Within r2SCAN+rVV10 with HSE06 band edges, Fm-3m CaF2(111) on R-3m RbHoO2(10-14) (remark: 4f levels left out) is found to have a valence offset (film less substrate) of -3.66 eV and a conduction offset (film less substrate) of 0.772 eV.

ZrRu(111)/NdS₂(011) was studied in r2SCAN+rVV10 (remark: this method failed a lab check: work of separation), where its work of separation equals 2.91 J/m².

the BaSe(100)/Mg₂Sn(110) interface was studied in r2SCAN+rVV10 with HSE06 band edges, where its valence offset (film less substrate) equals -2.71 eV and its conduction offset (film less substrate) equals -0.0842 eV.

cubic CdS(110)/TiS₂(0001) was studied in r2SCAN+rVV10, where its work of separation equals 0.265 J/m², its shortest distance across equals 2.96 Å and its interface dipole equals -0.0127 eV.

Within r2SCAN+rVV10, CsCl(110)/ZrGeTe₄(010) is found to have a work of separation of 0.187 J/m², a shortest distance across of 3.41 Å and an interface dipole of -0.390 eV.

the CaO₂H₂(0001)/SrMg₂N₂(0001) interface was studied in r2SCAN+rVV10 with HSE06 band edges, where its valence offset (film less substrate) equals -2.39 eV and its conduction offset (film less substrate) equals 0.806 eV.

Ir(110)/cubic ZnS(110) was studied in r2SCAN+rVV10, where its shortest distance across equals 2.25 Å and its interface dipole equals 0.451 eV.

Pnna GeAsSe(001) on P4/nmm WO3(001) was studied in r2SCAN+rVV10, where its work of separation equals 0.240 J/m², its shortest distance across equals 2.90 Å and its interface dipole equals -0.638 eV.

Within r2SCAN+rVV10 with HSE06 band edges, Pbcn FeAl3Si2(001) on Pm-3m BaZrO3(100) (remark: this method failed a lab check: a barrier's change between two metals on one substrate) is found to have an electron barrier of 0.297 eV and a hole barrier of 4.38 eV.

Fm-3m RbI(100) on Pmc21 ScAlN2(010) [wurtzite (10-10)] was studied in r2SCAN+rVV10 with HSE06 band edges, where its valence offset (film less substrate) equals -1.72 eV and its conduction offset (film less substrate) equals -1.32 eV.

Cd₂F₂Te (P-3m1) was studied in r2SCAN+rVV10, where its net magnetic moment equals 0.0 μB per atom.

Ti(0001)/MgGeN₂(100) was studied in r2SCAN+rVV10, where its shortest distance across equals 1.91 Å and its interface dipole equals 1.25 eV.